Crystal, Space group, System, Functional, Remark, Result
BaCaTaNbO₆, #216, +3% strain applied along the [001] axis, optB88-vdW, -, "density of states within about 0.2 eV of the Fermi level 0.288 states/eV per atom; energy relative to the unstrained cell 10.48 meV/atom; uniaxial stress, positive in tension 8.103 GPa"
Mn₃FeNi₂, #123, -, DFT-LDA, -, density of states within about 0.2 eV of the Fermi level 1.156 states/eV per atom; spin polarisation near the Fermi level 7.18 %; largest spin moment on one atom 3.166 μB; magnetocrystalline anisotropy (positive for an easy axis) -0.021 meV/atom; magnetocrystalline anisotropy per volume (positive for an easy axis) -0.299 MJ/m³; orbital moment of the most magnetic element 0.028 μB
Pt4Ag3Sn, I4/mmm, "+2.4% biaxial strain in the (110) plane, other dimensions held", AM05, "doubtful: the k-mesh, or the interpolation on it, may be too coarse", density of states within about 0.2 eV of the Fermi level 0.376 states/eV per atom
Mo2Pt3, P3m1, at 12 GPa, LDA (VWN), -, density of states within about 0.2 eV of the Fermi level 0.819 states/eV per atom
CaCuO₂, #11, -, DFT-LDA, -, density of states within about 0.2 eV of the Fermi level 0.254 states/eV per atom
CdMnSi, P4/nmm, on the lattice of MgMnSi, GGA-PBEsol, -, density of states within about 0.2 eV of the Fermi level 0.507 states/eV per atom; spin polarisation near the Fermi level -7.59 %; shear modulus (Hill average) 49.21 GPa; Young's modulus (Hill average) 130.3 GPa; elastic constant C11 189.4 GPa; elastic constant C12 121.9 GPa
epsilon-Fe2N-type W₂C, -, +1% equibiaxial strain in (112̄0), r²SCAN, -, "density of states within about 0.2 eV of the Fermi level 0.560 states/eV per atom; energy relative to the unstrained cell 4.662 meV/atom; mean in-plane stress, positive in tension 5.986 GPa"
NbPt2SSe5, P3m1, at 1 GPa, HSE06+D3(BJ), -, density of states within about 0.2 eV of the Fermi level 0.208 states/eV per atom
In₄AlN₄Sb, #160, -1% equibiaxial strain in (0001), DFT-LDA, -, density of states within about 0.2 eV of the Fermi level 0.165 states/eV per atom
Ag₂Te₂S, #12, +3% strain applied along the [010] axis, TASK, -, density of states within about 0.2 eV of the Fermi level 0.438 states/eV per atom
Ti₂SnSe₆, #162, under an applied pressure of 0.5 GPa, r²SCAN+D3(BJ), -, density of states within about 0.2 eV of the Fermi level 0.213 states/eV per atom
Ti₄AlSnC₂, #187, -, DFT-LDA, -, density of states within about 0.2 eV of the Fermi level 0.338 states/eV per atom